Computed values

When the (112̄0) surface of indium (In) in P6₃/m (8.8 Å film) is calculated with DFT-HSE06, the calculated band gap is 0.00 eV. Experiment gives bulk In (I4/mmm) a band gap of 0 eV (a metal, no gap).
When Ti4RuCoCu2 in P4mm is calculated with DFT-PBEsol, the density of states within about 0.4 eV of the Fermi level is 0.888 states/eV per atom, the spin polarisation near the Fermi level is -7.09 % and the largest spin moment on one atom is 0.992 μB.
When a substitutional indium impurity at the tin site (site 2 of 3) in Sn₆Mn₆Zr in P6/mmm (1 in 18) is calculated with DFT-r2SCAN (remark: doubtful), the substitution energy is -0.11 eV.
We ran DFT-HSE06 on the In₄AuPd (101) surface in P4/mmm (14.9 Å film) and found that its calculated band gap is 0.00 eV.
When the NiLaGe₂ (001) surface in Pnma (15.7 Å film) is calculated with vdW-DF2, the density of states within about 0.2 eV of the Fermi level is 0.567 states/eV per atom.
When Zn₄C₄PN₇ in P1 is calculated with DFT-HSE06, the calculated band gap is 3.75 eV.
When a neutral S vacancy (site 4 of 6) in TiSn3S6Se2 in P3m1 (36-atom cell) is calculated with r2SCAN+D3(BJ), the calculated gap between filled and empty levels is 0.000 eV.
We ran r2SCAN+D3(BJ) on the ZrLa₂MgO₆ (010) surface in P2₁/c (8.6 Å film) and found that its ionization potential is 5.82 eV.
When a (001)-oriented slab of Ti₃SiC (about 12 Å thick (on the ordered crystal's own axes), with Hf for the outermost Ti) is calculated with DFT-r2SCAN, the density of states within about 0.2 eV of the Fermi level is 0.686 states/eV per atom.
We ran DFT-PBEsol on NiCo₂Ir in P6̄m2 and found that its magnetic moment is 1.12 μB/atom.
We ran DFT-HSE06 on HfIn₂Cl₂Br₄ in C2/m and found that its calculated smallest direct gap is 3.823 eV.
When a neutral cobalt-site vacancy in CoW₃B₃ in Cmcm (42-atom cell) is calculated with DFT-PBEsol, the density of states within about 0.4 eV of the Fermi level is 0.382 states/eV per atom.
When a neutral Au vacancy (site 3 of 3) in Mg2Sc2Au3Zn in P-4m2 (32-atom cell, from the pure elements) is calculated with BEEF-vdW (remark: doubtful: it includes the strain energy of another functional's geometry), the formation energy is 1.96 eV.
We ran r2SCAN+D3(BJ) on a neutral tellurium-site vacancy (site 3 of 3) in Pt₂Hf₂Se₅Te₃ in Pm (24-atom cell) and found that its mean outward shift of the defect site's first shell of neighbours is -0.058 Å and its largest shift of a host atom is 0.351 Å.
We ran DFT (LDA) on a neutral cesium-on-rubidium antisite (next to 4 As, 2 Cs, 4 Cu and 4 Rb) in Cu₂Rb₃CsAs₂ in Pm (32-atom cell, from the pure elements) (remark: doubtful: it includes the strain energy of another functional's geometry) and found that its formation energy is -0.13 eV.
We ran DFT-HSE06 on AgNiMg₂ in Fm3̄m and found that its calculated band gap is 0.00 eV.
We ran DFT-HSE06 on a substitutional titanium impurity at the cadmium site in wurtzite cadmium selenide in P6₃mc (12.5% Ti) and found that its calculated widest gap near the Fermi level is 1.137 eV, its calculated gap between filled and empty levels is 0.412 eV, its net spin moment of the cell is 1.999 μB and its largest spin moment on one atom is 1.603 μB. In the lab, undoped CdSe (α, P63mc) shows a band gap of 1.74 eV (298 K).
When the (100) surface of plutonium oxybromide (PuOBr) in P4/nmm (4.0 Å film) is calculated with DFT-HSE06, the ionization potential is 5.54 eV.
We ran TM on a substitutional lead impurity at the calcium site in YCaS₂ in R3̄m (1 in 7) and found that its density of states within about 0.4 eV of the Fermi level is 0.367 states/eV per atom.
We ran DFT-HSE06 on Ca substituting for Hg in HgTe in P3221 (16.7% Ca) and found that its lattice constant a is 4.744 Å, its lattice constant c is 10.64 Å, its mean distance from the doped site to its 2 nearest neighbours is 3.147 Å and its change in volume per atom is 3.134 %.
We ran DFT-PBEsol on IrSiTe in P2₁/c and found that its volume is 19.0 Å³/atom.
When Nb5Ni in Cmmm is calculated with DFT-HSE06, the calculated band gap is 0.00 eV.
We ran r2SCAN+SOC on a neutral germanium-on-silicon antisite (site 3 of 4) in Si₂CGe in Pmc2₁ (32-atom cell, from the pure elements) (remark: doubtful: it includes the strain energy of another functional's geometry) and found that its formation energy is 0.42 eV.
We ran DFT-HSE06 on a neutral antimony-site vacancy in Ga₄PAs₂Sb in Amm2 (32-atom cell) (remark: doubtful: the k-mesh, or the interpolation on it, may be too coarse) and found that its net spin moment of the cell is 0.250 μB.
When a neutral Mg vacancy in Mg2Pb3S4Se in C2/m (30-atom cell, from the pure elements) is calculated with DFT-r2SCAN, the formation energy is 3.97 eV.
We ran MACE-MPA-0 (machine-learned potential) on Cu₂GeTeSe₂ in Cmc2₁ and found that its transverse speed of sound in a polycrystal is 1.841 km/s and its elastic Debye temperature is 213.0 K.
When the (001) surface of SrMgGe in Pnma (16.9 Å film) is calculated with DFT-PBEsol, the surface energy is 0.79 J/m2.
When Mn₄PAs₃ in Pm is calculated with DFT-r2SCAN (remark: doubtful), the density of states within about 0.4 eV of the Fermi level is 0.427 states/eV per atom, the spin polarisation near the Fermi level is 8.57 % and the largest spin moment on one atom is 3.741 μB.
We ran r2SCAN+rVV10 on wolframite-type gallium tantalate and found that its formation energy is -2.75 eV/atom.
We ran DFT-HSE06 on the (010) surface of NaNiO2 in Pmmn (9.0 Å film) and found that its calculated smallest direct gap is 1.088 eV.
We ran DFT-r2SCAN on CoCu2Al4 in R-3m and found that its density of states within about 0.4 eV of the Fermi level is 0.391 states/eV per atom, its spin polarisation near the Fermi level is -25.22 % and its largest spin moment on one atom is 1.103 μB.
We ran DFT-PBEsol on the MnTa₃ (110) surface in P4/mmm (6.6 Å film) and found that its work function is 4.67 eV.